First-principles data

| Compound | Space group | Theory | Result |
|---|---|---|---|
| K2MgCrF6 | I4/mmm | r2SCAN+U | Curie temperature TC 1.2 K; T_MFA 1.7 K; Curie–Weiss temperature 1.7 K; spin-wave bandwidth 0.60 meV; magnon stiffness 1.0 meV Å²; magnetic exchange stiffness (Aex) 0.01 pJ/m |
| Zr4RhAl | I422 | r²SCAN | principal component of the electric field gradient at the aluminum site 1.03 ×10²¹ V/m²; Al-site field-gradient asymmetry parameter 0.00; abs(CQ) for Al 3.67 MHz; highest zero-field quadrupole resonance frequency of the Al nuclei 1.10 MHz |
| Os1 Pa4 Rh3 | Pmm2 | r²SCAN | CIE 1976 lightness 78; redness (a*) 0.00; b* (CIELAB color) 1; C*ab 1 |
| Al3 Os1 U2 | P6₃/mmc | r²SCAN | absorption cross section per particle volume (C_abs/V) for a small sphere immersed in water, 400 to 700 nm 11 μm²/μm³; absorption cross section per particle volume (C_abs/V) for a small sphere immersed in water, 700 to 1350 nm 3.2 μm²/μm³ |
| I4 S1 Tl6 | P4/mnc | r2SCAN+rVV10 | energy offset between the first and second valence bands 0.23 eV |
| Al4 Co1 Pr1 | Pmma | r²SCAN | electronic DOS at the Fermi energy 0.24 per eV per atom |
| K3Sb2(NO3)2F7 | C2/m | r2SCAN shifted to the HSE06 gap | refractive index na at 589 nm 1.53; refractive index n in the crystallographic c direction at λ = 589 nm 1.67; refractive index n along [010] at λ = 589 nm 1.72 |
| Ge1 La1 Pt3 | P4mm | r²SCAN | computed band gap 0.00 eV |